Calculated properties

We ran rev-vdW-DF2 on omega-Ti and found that its mean Fermi velocity is 2.287 10⁵ m/s. We ran DFT (LDA) on Co1 Cu1 Ni1 Ti1 in P4mm (on the lattice of TiCoCuAl) (remark: doubtful) and found that its mean Fermi velocity is 1.876 10⁵ m/s.